monoclinic CsSb2F11 (space group No. 14) was studied in r2SCAN meta-GGA, where its number of electrons in occupied 2p states per F atom equals 5.6 and its fluorine 2p band centre (filled states only, valence band top at zero) equals -1.29 eV. Within r2SCAN meta-GGA, 119Sn Mössbauer spectroscopy of monoclinic Mn3SnO8 (space group No. 3) is found to have an isomeric shift of Sn referred to CaSnO3 or SnO2 of 0.12 mm/s, a Sn quadrupole splitting of 0.49 mm/s, a V_zz at the Sn nucleus of -5.44 ×10²¹ V/m² and a quadrupole asymmetry parameter for tin of 0.73. Within r2SCAN meta-GGA, rhombohedral BaMg2Pd2Ga2 (space group No. 166) is found to have a number of electrons in occupied 4p states per Ga atom of 2.8 and a gallium 4p band centre (filled states only, Fermi level at zero) of -2.13 eV. YMnCoSi2 (space group I-4m2) was studied in r2SCAN meta-GGA, where its average net Bader charge per Y atom equals 1.69 e, its average net Bader charge per Mn atom equals 0.30 e, its average net Bader charge per Co atom equals -0.47 e and its average net Bader charge per Si atom equals -0.76 e. rhombohedral Rb4BiPu3Se8 (space group No. 166) was studied in r2SCAN+rVV10 shifted to the HSE06 gap, where its refractive index at 589 nm (E ⊥ c) equals 2.56 and its refractive index along the c axis at 589 nm equals 2.25. Within r2SCAN meta-GGA, tetragonal YPd6Zn (space group No. 123) is found to have an absorption cross section per unit volume of a small sphere in water from 400 to 700 nm of 13 μm²/μm³ and an absorption cross section per unit volume of a small sphere in water from 700 to 1350 nm of 6.4 μm²/μm³. Rb6AgCl5 (space group C2/m) was studied in r2SCAN+rVV10, where its calculated band gap equals 3.0 eV. tetragonal BaTiNiP2 (space group No. 119) was studied in r2SCAN meta-GGA, where its V_zz at the P nucleus equals 4.08 ×10²¹ V/m² and its quadrupole asymmetry parameter for phosphorus equals 0.88. tetragonal Y2Ni3ZnSi4 (space group No. 115) was studied in r2SCAN meta-GGA, where its volume per atom equals 15 Å3/atom. Within r2SCAN shifted to the HSE06 gap, barite-type CaSO4 (space group No. 62) is found to have a refractive index n_a at 589 nm of 1.69, an index of refraction for b-polarized light (589 nm) of 1.67 and a refractive index along the c axis at 589 nm of 1.67. Experiment gives CaSO4 (P6222) a refractive index of 1.505 (at 589 nm, in the basal plane, uniaxial form). Experiment gives CaSO4 (γ (soluble anhydrite), hexagonal, P6222) a refractive index of 1.548 (at 589 nm, along c, may retain under 0.05 H2O). trigonal Ca2MgNiGa6 (space group No. 164) was studied in r2SCAN meta-GGA, where its D(E_F) equals 0.37 per eV per atom. Within r2SCAN meta-GGA, tetragonal SrAg2In2 (space group No. 139) is found to have a volume per atom of 25 Å3/atom.